| formula | space group | system | functional | calculated widest DOS gap near the Fermi level EF [eV] | calculated E_gap (HOMO-LUMO) [eV] |
|---|---|---|---|---|---|
| Cu2Ga2STe3 | C2 | silver incorporated on the copper sublattice, substitution level 1/8 | RS-DDH | 1.131 | 1.131 |
| In2GaP3 | P-4m2 | - | PBEsol | 0.796 | 0.796 |